DFT results

hafnia (Pca2_1), F atom occupying an O lattice site next to a Si atom occupying a Hf lattice site (F_O–Si_Hf), in its lowest form at each charge by r²SCAN (remark: its two charges lie on unlike sites or axes; not checked against measurements) → (+1/-1) CTL above the VBM 4.23 eV, shift per unit pressure of the (+1/-1) defect level measured from the valence band edge, ET − EV 15 meV/GPa, pressure coefficient of the depth of the (+1/-1) charge transition level below the conduction band edge -4 meV/GPa
beta-silicon nitride, Zn atom occupying a Si lattice site (Zn_Si), in its lowest form at each charge by r²SCAN (remark: not checked against measurements) → (0/-1) CTL above the VBM 0.35 eV, shift per unit pressure of the (0/-1) defect level measured from the valence band edge, ET − EV 2 meV/GPa, pressure coefficient of the depth of the (0/-1) charge transition level below the conduction band edge 12 meV/GPa
HZO (Pc), H at an interstitial site next to H at an interstitial site (H_i–H_i), an ordered alloy, in its lowest form at each charge by DD-r²SCAN (remark: the pair may not be bound; not checked against measurements) → (+2/0) CTL above the VBM 4.16 eV, shift per unit pressure of the (+2/0) defect level measured from the valence band edge, ET − EV 4 meV/GPa, pressure coefficient of the depth of the (+2/0) charge transition level below the conduction band edge 10 meV/GPa
4H-silicon carbide, carbon divacancy (Va_C–Va_C), on the quasi-cubic site of C and the quasi-cubic site of C, net spin 1 μB at charge +1 and 0 μB at charge 0 by r²SCAN (remark: this method missed its lab check) → (+1/0) CTL above the VBM 1.31 eV, (+1/0) CTL below the CBM 1.30 eV
an adatom of Pt on free-standing monolayer h-BN by HSE06 (remark: such values missed their lab check) → (+1/0) CTL above the VBM -0.02 eV, ε(+1/0) − E_vac -6.59 eV, (0/-1) CTL above the VBM 4.26 eV, ε(0/-1) − E_vac -2.31 eV
CuAu-ordered GaAlAs2 (P-4m2), interstitial W, an ordered alloy by HSE06 (remark: a lower state may be missing; spin-orbit coupling matters here, and is left out; less sure for a partly filled d or f shell; a charge may not be stable; this method missed its lab check) → (+3/+2) CTL above the VBM 0.02 eV, (+3/+2) CTL below the CBM 1.82 eV
diamond cubic Si (Fd-3m), interstitial Ta, net spin 3 μB at charge +2 and 2 μB at charge +1 by r²SCAN (remark: the spin is unsure; this method missed its lab check) → (+2/+1) CTL above the VBM 0.03 eV, (+2/+1) CTL below the CBM 0.74 eV [expt.: Si (Fd-3m): defect level above the valence band 0.24 eV (for Ta, double donor, interstitial), defect level above the valence band 0.19 eV (single crystal, for Ta, double donor, interstitial Ta, DLTS)]
B_Te in free-standing monolayer 2H-MoTe2 by rev-vdW-DF2 (remark: such values missed their lab check) → (+1/0) CTL above the VBM -0.10 eV, (+1/0) CTL below the CBM 1.21 eV, ε(+1/0) − E_vac -5.18 eV, (0/-1) CTL above the VBM 0.46 eV, (0/-1) CTL below the CBM 0.65 eV, ε(0/-1) − E_vac -4.62 eV
N substituting for Se in free-standing monolayer 1T-SnSe2 by HSE06 (remark: such values missed their lab check) → (+1/0) CTL above the VBM 0.89 eV, (+1/0) CTL below the CBM 0.63 eV, ε(+1/0) − E_vac -5.69 eV, (0/-1) CTL above the VBM 1.00 eV, (0/-1) CTL below the CBM 0.52 eV, ε(0/-1) − E_vac -5.58 eV
alpha-quartz SiO2 (P3221), F on O's site next to F on O's site, in its lowest form at each charge by r²SCAN (remark: the pair may not be bound; its two charges lie on unlike sites or axes; not checked against measurements) → (0/-2) CTL above the VBM 6.21 eV, shift per unit pressure of the (0/-2) defect level measured from the valence band edge, ET − EV -31 meV/GPa, pressure coefficient of the depth of the (0/-2) charge transition level below the conduction band edge 124 meV/GPa
ScAl7N8 (Cm), Zn on Sc's site, an ordered alloy by r²SCAN with HSE06 band edges + a polaron self-interaction correction (remark: the host's gap may be too narrow; this method missed its lab check) → (0/-1) CTL above the VBM 1.45 eV, (0/-1) CTL below the CBM 3.89 eV
Se adatom on free-standing monolayer InSe by dielectric-dependent range-separated hybrid r²SCAN (remark: the same atoms are lower as another defect; such values missed their lab check) → (+1/0) CTL above the VBM 0.54 eV, (+1/0) CTL below the CBM 2.64 eV, ε(+1/0) − E_vac -6.40 eV